| formula | space group | theory | result |
|---|---|---|---|
| cobalt boride Co4B3 | #15 | r²SCAN | stiffness coefficient c44 97.6 GPa; stiffness coefficient c55 130 GPa; stiffness coefficient c66 125 GPa; stiffness coefficient c15 34.9 GPa; stiffness coefficient c25 -38.6 GPa; stiffness coefficient c35 -9.6 GPa |
| RbKFe2S4 | C2 | r2SCAN+rVV10 | ΔEf -1.04 eV per atom |